Simulation summary

| crystal | space group | case | method | remark | result |
|---|---|---|---|---|---|
| periclase (magnesium oxide) | - | pair made of a vacancy on the magnesium sublattice and substitutional titanium on the magnesium site, charge +1, spin 1/2, about Cs symmetry, nucleus: O with 5 Mg at 2.01 to 2.05 Å, 3.05 Å from the atom with the most spin | DD-PBE0 on HSE06 geometries | HSE06, which gave the structure, may spread the hole too far | ¹⁷O A_iso -3.89 MHz; anisotropic part b of the ¹⁷O hyperfine interaction (A∥ = a_iso + 2b) -4.67 MHz; ¹⁷O NQCC 1.02 MHz; ∫(ρ↑ − ρ↓) dV over the atom's Voronoi cell 0.025 electrons |
| the reaction cyclo[C(CH3)CH2CH2CH2CH2]* → cyclo[C(CH3)CH2CH2CH2CH]* + H* on Hf/N-terminated HfN(100) | - | - | r2SCAN+rVV10//rev-vdW-DF2 | not checked against measurements | ΔE_rxn (species adsorbed separately) -0.05 eV |
| ZrO₂ (polar orthorhombic, No. 29) doped with Ca and Ta on 6.25% and 12.5% of the cation sites respectively | - | stress-free boundary conditions, one quasirandom Zr₂₆Ta₄Ca₂O₆₄ simulation cell, whole-cell polarization switching that swaps polar and spacer layers | DFT-LDA | not checked against measurements | energy of the switched state relative to the initial state, with the dopant sites unchanged 4.4 meV per formula unit; spontaneous polarisation along c, taken as half the switched charge 54.5 μC/cm² |
| antiparallel bilayer of H-WTe2 on SnS2 in AbC BaB stacking | - | sites labeled bottom to top, uppercase for anions and lowercase for cations, strained to the same lattice parameter | HSE06-D3(BJ) on r2SCAN+rVV10 geometries | not checked against measurements; rough, as the gap is nearly or fully closed | dipole potential step (upper vacuum relative to lower vacuum) -30.1 mV |
| zinc-blende gallium arsenide | - | substitutional tungsten on the gallium site, charge-neutral, 1 unpaired spin | HSE06 hybrid DFT | from a small supercell, whose images affect the defect strongly; the force constants are rough | minimum principal value of the onsite force-constant tensor Φ_ii of the tungsten atom 18.5 eV/Å²; on-site force constant of W along the intermediate principal axis 19.7 eV/Å²; on-site force constant of W along the stiffest direction 19.7 eV/Å² |
| magnesium aluminate spinel | Fd3̄m | substitutional antimony on the aluminum site | G0W0@r2SCAN + r2SCAN relaxation energies | an unsure finite-size correction; the host's gap may be too narrow; not converged with the cell's size; not checked against measurements | ε(2+/0) − E_v 4.87 eV |
| single Pd adatom at a type-A step edge (square microfacet) of Hf(0001) | - | - | RPBE | the slab's magnetism may be an artefact | adatom energy at the step bottom relative to the terrace -0.336 eV |
| β-silicon carbide | - | substitutional germanium on the silicon site, neutral charge state | HSE06 (partly with r2SCAN force constants) + T-matrix | not checked against measurements | lowest resonance frequency in phonon scattering from the phase shifts, including broad resonances 6.8 THz |
| amorphous Ga-Zn oxide (Ga:Zn = 5:1) | - | metal with a share of the trapped electrons at interstitial H (charge -1; with two electrons trapped on metals) | HSE06 ΔSCF on r2SCAN geometries | not checked against measurements; a learned potential made the glass; some sites may ionize in a larger cell; most sites include a lasting rearrangement of the glass | intersite spread in the chemical shift of the Zn 2p photoelectron binding energy (1σ, restricted to the 9 sites where that atom is Zn) 0.44 eV |
| alpha-aluminum oxide | R3̄c | pair made of substitutional zirconium on the aluminum site and substitutional lanthanum on the aluminum site, charge -1, spin 1, about C1 symmetry, nucleus: O with 2 Al at 1.72 to 1.80 Å, 1 Zr at 2.13 Å and 1 La at 2.16 Å, 2.13 Å from the atom with the most spin | HSE06 hybrid DFT | - | smallest-magnitude principal value of the ¹⁷O hyperfine tensor 0.73 MHz; ¹⁷O HFC principal value A_ii (second largest in magnitude) 2.45 MHz; ¹⁷O A-tensor eigenvalue of largest magnitude 5.41 MHz; core correction A_1c to the ¹⁷O Fermi-contact hyperfine coupling 0.06 MHz |
| monolayer H-WTe2 on a polar monolayer of α-In2Se3 | - | 2×2 on √3×√3 cells, rotated by 30°, the polar layer strained to fit, the polar layer's dipole away from H-WTe2, which lies on its sixfold side | optB86b-vdW | not checked against measurements; rough, as the gap is nearly or fully closed; sensitive to the choice of valence shells | interlayer binding energy 19.73 meV/Å^2; spacing of the atomic planes bounding the van der Waals gap 3.490 Å |
| Ir(hfac)(CO)/Ir(100) | - | hfac: hexafluoroacetylacetonate | optB88-vdW//rev-vdW-DF2 | the same calculation in rev-vdW-DF2 missed its lab check; a bond is so stretched that an adsorbate may be little more than its pieces | formation energy referenced to solid Ir and gas-phase CH₄, H₂O, HF and H₂ 8.91 eV |
| MoO2(acac)2 adsorbed on Mo(110) precovered with 1.7 acac per nm² | - | 1.75 nm² cell, acac: acetylacetonate | optB88-vdW//rev-vdW-DF2 | the same calculation in rev-vdW-DF2 missed its lab check on clean surfaces; the search may have missed a lower arrangement of the layer | binding energy to the surface (negative if bound) -5.56 eV |
| monoclinic hafnia | - | pair made of a lithium interstitial defect and substitutional tin on the hafnium site, charge -1, atom: Sn with 7 O at 2.07 to 2.66 Å and 1 Li at 2.65 Å, part of the defect | PBEsol ΔSCF on r2SCAN geometries | such values missed their lab check, which had only other elements | Sn 3d core-level shift with respect to Sn_Hf in the 0 charge state -1.95 eV |
| pristine (010) facet of β-phase Ga₂O₃ | - | Cl atom (bonded to 2 Ga of the surface) of reacted MoO2Cl2 (split into ClMoO2 (on Ga and O) and Cl (on Ga)), at a coverage of 0.73/nm² | r2SCAN on r2SCAN+rVV10 geometries | the surface is metastable, as it has a lower form; other products may be lower | ground-state Bader charge of Cl -0.55 e; net Bader charge of the core-ionized chlorine atom, core-hole charge included 0.09 e; increase in the adsorbate's Bader electron population with the core hole (an overestimate of the charge transfer) 0.32 |
| Pd_2 adsorbed on pristine rutile TiO₂(110) | - | minimum-energy configuration found, non-reacted with the surface | r2SCAN+rVV10 | this method missed its lab check; this method wrongly makes the bulk metal magnetic; depends on the slab's thickness | per-atom energy with the bulk metal as zero 2.07 eV |
| indium gallium oxide (amorphous, 1 In per 5 Ga) | - | O atom (bonded to 2 In and 1 Ga; 3.31 Å from the defect) at an O vacancy holding two H (charge +2; as one H on metal and a hydroxyl; the missing O was bonded to 3 Ga; nearest metals Ga at 1.9 Å, Ga at 2.2 Å, Ga at 2.3 Å, In at 3.5 Å and Ga at 3.7 Å) | r2SCAN meta-GGA | such values missed their lab check; a learned potential made the glass | ¹⁷O quadrupole coupling constant (C_Q) 4.39 MHz; quadrupolar asymmetry parameter η_Q 0.28 |
| H-terminated Si(111) | - | reaction Si(SiH3)4(g) + H* → Si(SiH3)3* + SiH4(g) (exchange with a surface group; the two bonds swap partners) at a surface Si atom, 1.15 nm² slab cell | r2SCAN+rVV10 | - | transition-state interatomic distance of the Si–Si bond made in the reaction 3.87 Å; TS distance between the Si and H atoms that become bonded 1.59 Å; d(Si–Si) at the TS (bond cleaved) 3.26 Å; d(Si–H) at the TS (bond cleaved) 1.68 Å; lower bound on the TS imaginary frequency 103 cm⁻¹ |
| Al(CH₃CH(CH₂)CH₃)3Cl(a) → Al(CH₃CH(CH₂)CH₃)3(a) + Cl(a) on Al-terminated D0_23-type ZrAl₃(110) | - | - | harmonic transition-state theory on rev-vdW-DF2 | this method missed its lab check on barriers; a reactant or product has no intact minimum | log10 of the forward rate constant in s⁻¹ at 200 °C 8.8; log10 of the forward rate constant in s⁻¹ at 300 °C 9.5; log10 of the forward rate constant in s⁻¹ at 400 °C 10.1 |
| indium gallium oxide (amorphous, 3 In per 1 Ga) | - | In atom (neighbours O at 2.02, 2.14, 2.19, 2.22 and 2.26 Å; nearest metal In at 3.18 Å), undefected host, quenched structure no. 6 | HSE06 ΔSCF on r2SCAN geometries | not checked against measurements; a learned potential made the glass | In 3d XPS binding energy shift vs. the mean over In atoms in the defect-free film 0.34 eV |
| H-terminated Si(111) | - | reaction Cl(g) + H* → HCl(g) (abstraction by a radical) at a surface Si atom, periodic cell with a 1.15 nm² cross section | HSE06-D3(BJ)//r2SCAN+rVV10 | its k-points omit Γ, so the gap may be too wide; other bonds change too | calculated energy gap of the reacted thin slab including surface states once any gaseous product has left 1.44 eV; slab HOMO energy vs. vacuum after reaction (any gas-phase product removed) -5.24 eV; E_LUMO − E_vac of the slab after reaction, with any gaseous byproduct removed -3.80 eV |
| the aqueous cleavage of the Ga-P bond of Ga(OH)2(H2O)-PH2 (a cluster model of GaP) by water | - | 2 further explicit waters, in pure water, hydrolysis | PBE0-D3(BJ)/SMD//B3LYP-D4 | this method missed its lab check; includes the metal's uptake of water; the metal may hold too few waters | free energy ΔG of the uncleaved intermediate (no group other than water added to the metal) measured from the separate reactants at 25 °C 13.8 kJ mol⁻¹ |
| CO adsorbed on GaN(0001), with three F for every four top Ga atoms | - | coverage 0.95 per nm², intact | r2SCAN+rVV10 | the slab has an unscreened polarization field | net Bader charge of the adsorbate 0.12 e; vacuum-level change caused by the adsorbate -0.28 eV |
| bare Ru(0001) | - | O atom (bonded to C and Hf, and to Ru of the surface; one of 3 alike) of intact adsorbed Hf(OiPr)4, coverage 0.63 per nm² | r2SCAN ΔSCF on r2SCAN+rVV10 geometries | not checked against measurements | core-level O 1s binding-energy shift (relative to O bonded to C and Hf in gaseous Hf(OiPr)4, after adding the adsorbate-free surface's work function) -0.42 eV; initial-state part of the O 1s shift (relative to O bonded to C and Hf in gaseous Hf(OiPr)4, after adding the adsorbate-free surface's work function) 1.94 eV; final-state (screening) part of the O 1s shift (relative to O bonded to C and Hf in gaseous Hf(OiPr)4, after adding the adsorbate-free surface's work function) -2.36 eV |